Calculated properties

gaseous Al2(C4H7O3)2(Me)4 (C4H7O3 has SMILES COC(=O)C(C)[O-]), from the crystal with space group P21/c, 2 formula units per primitive cell, hypothetical packing copied from the Ga analogue by rev-vdW-DF2 → μ 0.00 D, lowest ω_harm 27 cm⁻¹, average aluminum–oxygen bond length 1.917 angstrom, average aluminum–carbon bond length 1.979 angstrom